Formula, Symmetry, Case, Functional, Remark, Result, experimental value
wolframite-type GaTaO4, -, vanadium incorporated on the Ta sublattice, HSE06 hybrid DFT, further charges may be stable, (-2/-1) double acceptor level above the valence band 3.51 eV; (-2/-1) double acceptor level below the conduction band 1.68 eV; (-3/-2) triple acceptor level above the valence band 5.13 eV; (-3/-2) triple acceptor level below the conduction band 0.05 eV, -
CoTc2O8, "P-3m1, no. 164", -, r2SCAN+U+rVV10, -, minimum Tc–O interatomic distance 1.69 Å; minimum Co–O interatomic distance 2.03 Å, -
LiBeP, "P4/nmm, no. 129", "(101)-oriented surface, Li termination above Be, from the bulk band edges", HSE06 hybrid DFT, -, electron affinity 2.00 eV, -
GexHf1−xO2 (x = 0.929), "P4_2/mnm, no. 136", statistically disordered mixed crystal, r2SCAN meta-GGA, -, volume per atom 9.5 A^3/atom, -
YScMg2Ag4, R-3m, "(10-11) surface, ending in Ag over Mg", r2SCAN meta-GGA, -, work function Φ 3.86 eV, -
FexMn1−xB4 (x = 0.75), "Pnnm, no. 58", statistically disordered mixed crystal, r2SCAN meta-GGA, -, mixing energy 3.1 meV/atom; alloy interaction parameter 0.084 eV per shared site; net spin magnetic moment per atom 0.04 μ_B/atom; mass per unit volume 4.60 g/cm^3; relative excess volume V^E/V_Vegard 0.1 %, -
Mg2B24C, "P-4n2, no. 118", "C vacancy, in the growth environment that most promotes this defect", r2SCAN with HSE06 band edges, further charges may be stable, formation energy in the -4 charge state with the Fermi level at the valence band maximum 12.60 eV, -
ZnInGaO4, R3m, Au on Zn's site, r2SCAN with HSE06 band edges, -, (+1/+2) double donor level above the valence band 0.69 eV; (+1/+2) double donor level below the conduction band 2.32 eV; (0/+1) donor level above the valence band 2.04 eV; (0/+1) donor level below the conduction band 0.96 eV; (-1/0) acceptor level above the valence band 2.43 eV; (-1/0) acceptor level below the conduction band 0.58 eV, -
hcp Tl, -, "(10-10)-oriented surface, Tl termination above Tl", r2SCAN meta-GGA, -, work function Φ 3.68 eV, Tl (P63/mmc): work function = 3.7 eV (average over several experimental determinations)
MgAs2, "I4_122, no. 98", Si incorporated on the As sublattice, r2SCAN with HSE06 band edges, -, N_unpaired (q = +1) 0.00; N_unpaired (q = 0) 1; N_unpaired (q = -1) 0.00, -
RbHgSbSe3, P21/c, "(010) surface, ending in half a plane of Hg over RbSe", r2SCAN+rVV10, -, vertical relaxation of surface mercury (negative towards the centre of the slab) -0.76 Å, -
ZrSeS, "P2_1/m, no. 11", -, r2SCAN+rVV10, -, layer exfoliation energy 17.8 meV Å⁻²; energy per atom required to isolate a layer from the bulk 71 meV/atom; interlayer binding energy for an energetically more favourable stacking 18.1 meV Å⁻²; single-layer ionization energy (IE) 6.27 eV, -